First-principles data

LuTiSeO6 (space group P312) by DFT (PBE) => formation energy -2.21 eV/atom
Ti$_{3}$AlN (space group Pm$\bar{3}$m, cubic), external pressure of 1.5 GPa by DFT (PBEsol) => lattice constant a 4.075 Å, density 4.528 g/cm³, mean distance to the nearest neighbour 2.207 Å, shortest distance from Al to its first shell of neighbours 2.882 Å, longest distance from Al to its first shell of neighbours 2.882 Å, change in volume -0.845 %; vs experiment: Ti3AlN (cubic, Pm-3m) at ambient pressure: a = 4.112 Å
SnSi$_{7}$C$_{8}$ (space group Cm, monoclinic) by DFT (PBEsol) => volume 11.0 Å³/atom
CdZn$_{4}$S$_{5}$ (space group R3m, rhombohedral) by PET-OMAD-S (machine-learned potential) => bulk modulus 71 GPa
Ti$_{2}$W$_{2}$MoS$_{10}$, 2D sheet, lattice fixed to that of Nb$_{2}$W$_{2}$MoS$_{10}$ by DFT (r2SCAN) => mean distance to the nearest neighbour 2.404 Å, height between the outermost atoms 3.157 Å, mean distance from the Ti site to its 6 nearest neighbours 2.440 Å
KCuH$_{3}$ (space group I4/mcm, tetragonal), uniaxially strained by +2.4% along [110], zero transverse strain by DFT (PBEsol) (remark: doubtful: the cells may differ in a second way, such as a distortion that only some of them made, so their differences needn't come from the stated change) => lowest optical phonon at the zone centre (negative if imaginary) 76.98 cm⁻¹
tetragonal barium peroxide by DFT (LDA) => hole mass (harmonic mean over directions) 2.787 m_e
Sn3GeSi2N8 (space group Pm) by PET-OMAD-S+D3(BJ) (machine-learned potential) (remark: without LO-TO splitting) => highest zone-center phonon frequency 964 cm-1
Cu$_{2}$ScGaO$_{4}$ (space group P$\bar{3}$m1, trigonal) by DFT (PBEsol) => mean electron effective mass 0.46 m_e
CoNiB$_{2}$ (space group P4/mmm, tetragonal) by DFT (PBE) (remark: doubtful: it includes the strain energy of another functional's geometry) => formation energy 0.00 eV/atom
AsCaNbO₆ (space group P312, No. 149) by DFT (PBE) => volume 12.9 Å³/atom
ThIrPb (space group P$\bar{6}$2m, hexagonal) by DFT (PBEsol) => density of states within about 0.2 eV of the Fermi level 0.264 states/eV per atom